Compound; Symmetry; Case; Functional; Remark; Result
HfVTaN3; P3m1; -; PET-OMat-S (machine-learned potential); without LO-TO splitting; highest-frequency Γ mode without LO–TO splitting 530 1/cm
BaCrSb2; I4/mmm; pressurized to 6 GPa; DFT (PBEsol); -; "N(E) within ~0.2 eV of EF 0.655 states/eV per atom; largest on-site spin moment 2.829 μ_B"